First-principles data

Compound; Case; Functional; Remark; Result
amorphous Si3N4 with surface NH2 (4.3 nm⁻²) and NH (4.3 nm⁻²); band of the Si-N stretch of NH bonded to Hf and two Si (one mode per cell) at the reacting site after the step N-H* + Hf(NMe2)4 → N-Hf(NMe2)3* + HNMe2, 1.2 nm² cell; rev-vdW-DF2; "such values missed their lab check in r2SCAN+rVV10; one small patch, and a learned potential made the glass; the product may have lower forms"; harmonic frequency ω 768 1/cm
α-cristobalite SiO2(101) with 4.9 single silanols per nm²; "band of the C-O stretch of CO bonded to Ru (the lower in wavenumber of 2 such; one mode per cell) at the reacting site after the step O-Ru(C5H5)(CO)2* + H2O → O-Ru(OH)(CO)2* + CpH (earlier: RuCpEt(CO)2 binds at O-H and loses Et as C2H6), 1.6 nm² cell"; PBEsol; "such values missed their lab check in r2SCAN+rVV10; the product may have lower forms"; harmonic frequency ω 2030 1/cm
otherwise H-covered Si(110); "band of the symmetric Ge-H stretch of GeH3 bonded to Ge (mixed with the symmetric Ge-H stretch of GeH3 bonded to Si; one mode per cell) at the reacting site after the step Ge2H6(g) → GeH3* + GeH3* (at two bonded surface atoms (bare Si and bare Ge)), 1.3 nm² cell"; PBEsol; the product may have lower forms; harmonic frequency ω 2052 1/cm
amorphous InGaZnO4 surface carrying 6.9 × 10¹⁴ OH/cm²; "band of the bend of OH bonded to two Zn (mixed with the bend of OH bonded to Ga; the higher in wavenumber of 2 such; one mode per cell) at the reacting site after the step O-H* + AlMe3 → O-AlMe2* + CH4, 1.2 nm² cell"; r2SCAN+rVV10; "such values missed their lab check in r2SCAN+rVV10; one small patch, and a learned potential made the glass; the product may have lower forms"; "harmonic frequency ω 868 1/cm; ω_harm (D in place of H) 654 1/cm"
OH-covered monoclinic HfO2(-111) (2.3 terminal OH nm⁻², 2.3 bridging OH nm⁻²); "band of the bend of OH bonded to two Hf (the 2nd highest in wavenumber of 5 such; one mode per cell) at the reacting site before the step O-H* + RuCp2 → O-Ru(C5H5)* + CpH, 1.3 nm² cell"; PBEsol; such values missed their lab check in r2SCAN+rVV10; harmonic frequency ω 1035 1/cm
AlN; C_Al, charge +2, Cs symmetry, local vibrational mode: the highest of 3; r²SCAN; -; "harmonic frequency ω 1093 1/cm; harmonic frequency with ¹³C substituted for ¹²C at the defect C atom 1063 1/cm"
p(2×2)-O on Ru(0001) at a quarter monolayer in hcp hollows; band of the symmetric Ru-F stretch of F bonded to two Ru (one mode per cell) at the reacting site after the step WF6 → WF5* + F*, 1.0 nm² cell; rev-vdW-DF2; "such values missed their lab check in r2SCAN+rVV10; the product may have lower forms"; harmonic frequency ω 402 1/cm
2H-MoS2; O_S-Nb_Mo, 2H polytype, at the measured lattice, charge -1, Cs symmetry, local vibrational mode: the 2nd highest of 4; PBEsol; may lie within the host's longitudinal optical band; harmonic frequency ω 486 1/cm
hydroxylated α-Al2O3(0001) (15.3 bridging OH/nm²); "band of the bend of OH bonded to two Al (mixed with the rock of CH3 bonded to Al; the 2nd highest in wavenumber of 3 such; 2 modes per cell) at the reacting site after the step O-SiMe3* + Al2Me6 → O-Al2Me5* + SiMe4 (earlier: SiMe3(NMe2) binds at O-H and loses NMe2 as HNMe2), 1.4 nm² cell"; PBEsol; "such values missed their lab check in r2SCAN+rVV10; the product may have lower forms; less sure, as it couples to atoms that were held"; intensity-weighted band center in the harmonic approximation 847 1/cm
GaN; Si_Ga-Fe_Ga, charge 0, C1 symmetry, local vibrational mode: the highest of 8, mainly a stretch of N-Si; HSE06 at r2SCAN's lattice; -; harmonic frequency ω 843 1/cm
clean Si0.75Ge0.25(001)-2×1; band of the Si-H stretch of SiH bonded to three Si (one mode per cell) at the reacting site after the step AsH3(g) → AsH2* + H* (at the two atoms of one dimer (bare Si and bare Si)), 2.4 nm² cell; PBEsol; the product may have lower forms; harmonic frequency ω 2096 1/cm
bare iridium (111) substrate; band of the antisymmetric deformation of GeH3 bonded to Ir (2 modes per cell) at the reacting site after the step GeH4 → GeH3* + H*, 1.0 nm² cell; rev-vdW-DF2; "such values missed their lab check in r2SCAN+rVV10; the product may have lower forms"; intensity-weighted band center in the harmonic approximation 826 1/cm